{"compound": "calciotantite (CaTa₄O₁₁)", "method": "SCAN", "unit cell dimension a [Å]": 6.206, "unit-cell edge length c [Å]": 12.245, "experiment": "a = 6.23, c = 12.22 Å (calciotantite)"}